First-principles data

Task: estimate the r2SCAN meta-GGA result for Zn4Li5Ta [P4/mmm, no. 123].
Answer: volume 15 Å³/atom

Q: What does HSE06 hybrid DFT give for CmSi2 [I41/amd] (remark: doubtful: it relaxed to a cell whose proportions differ from the given one's by over 8%)?
A: The calculated band gap is 0.0 eV.

Q: What does SOGGA give for Ag2BeGeS4 [I-4, no. 82]?
A: The calculated smallest direct gap is 1.418 eV.

Q: What does AM05 give for Zr2Au4Ag3 [C2/m] (remark: doubtful: it includes the strain energy of another functional's geometry)?
A: The formation energy is -0.3 eV/atom.